First-principles data

Formula & Symmetry & Case & Functional & Remark & Formation energy E$_f$ [eV] \\
\hline
inverse perovskite Sc$_3$AlN & - & neutral $\mathrm{V_{N}}$, 40-atom supercell, referenced to the pure elements & rVV10 & doubtful: it includes the strain energy of another functional's geometry & 4.93 \\
Pt$_3$SeS$_5$ & P3m1, No. 156 & neutral $\mathrm{S_{Se}}$, 36-atom supercell, referenced to the pure elements & r²SCAN+rVV10 & doubtful: it includes the strain energy of another functional's geometry & -0.23 \\